Computed values

- orthorhombic CuBO3 [Pnma, orthorhombic], temperature: 100: DFT-HSE06 κ_L,c (100 K, BTE, HSE06) 15.12 W/m·K